Computed values

DFT (r2SCAN) run on perovskite gadolinium orthogallate, (100) facet, slab: large finished: E_ads of OH (this calculation's functional) = 0.93 eV